* La<sub>2</sub>AgIn<sub>3</sub> (P3m1), (11-20) surface plane, 7.3 Å film: PBEsol work function 3.67 eV
* Ti2Pd2Ag (P4/mbm), (100) surface, 3.7 Å film: r2SCAN+D3(BJ)-ATM work function 4.06 eV
* Zr<sub>2</sub>Ta<sub>3</sub>Ir (P6<sub>3</sub>/mmc), (10-10) surface plane, 9.5 Å film: r2SCAN+SOC work function 3.90 eV
* YPt5Al2 (I4/mmm), (100) surface, 8.1 Å film: r2SCAN+SOC work function 4.45 eV